{"compound": "orthorhombic Cd1 Cs1 La1 Te3", "space_group": "Cmcm, #63", "system": "[100] axis strained uniaxially by +1.5%", "method": "r²SCAN", "E(ε) − E(0) [meV per atom]": 1.006, "uniaxial normal stress (compression negative) [GPa]": 0.557}